Calculated properties

MgO (space group Fm-3m), F on O's site next to Sc on Mg's site, charge 0, spin 1, about Cs symmetry, nucleus: O with 5 Mg at 2.02 to 2.14 Å and 1 Sc at 2.19 Å, 2.19 Å from the atom with the most spin, mean of 2 alike | r2SCAN on HSE06 geometries (remark: the ground state is unsure) | ¹⁷O nuclear quadrupole coupling e²Qq/h: -0.90 MHz | integrated spin magnetization in the atom's Voronoi volume: 0.061 electrons
HfZrO4 (space group Pc, monoclinic), (N_O + Al_Hf) complex, polar orthorhombic phase, Hf and Zr in alternate (001) planes, charge +1, spin 1/2, on the O site with 2 Hf and 1 Zr at a mean 2.11 Å, about C1 symmetry, nucleus: O with 1 Al at 1.92 Å and 2 Zr at 2.05 to 2.14 Å, 2.66 Å from the atom with the most spin | r2SCAN on HSE06 geometries | ¹⁷O nuclear quadrupole coupling e²Qq/h: 1.61 MHz | integrated spin magnetization in the atom's Voronoi volume: 0.021 electrons
m-ZrO2, Ir_Zr, charge -2, spin 1/2, about C1 symmetry, nucleus: O with 1 Ir at 1.93 Å and 2 Zr at 2.03 to 2.14 Å, 1.93 Å from the atom with the most spin | r2SCAN on HSE06 geometries (remark: this charge is never the stable one) | ¹⁷O nuclear quadrupole coupling e²Qq/h: -3.21 MHz | integrated spin magnetization in the atom's Voronoi volume: 0.105 electrons
α-Al2O3 (space group R-3c, rhombohedral), (Hf_Al + Hf_Al) complex, charge +1, spin 1/2, about D3 symmetry, nucleus: O with 3 Al at 1.85 to 2.00 Å and 1 Hf at 2.01 Å, 2.01 Å from the atom with the most spin, mean of 6 alike | r2SCAN on HSE06 geometries (remark: the sign means little, as η is near 1) | ¹⁷O nuclear quadrupole coupling e²Qq/h: 2.32 MHz